First-principles data

crystal, space group, method, remark, V₃W₂–V₃Mo₂ mixing energy (I4/mmm endmembers as reference) [meV per atom]
orthorhombic V₃MoW, "Cmcm, #63", WC, doubtful: it includes the strain energy of another functional's geometry, 2.397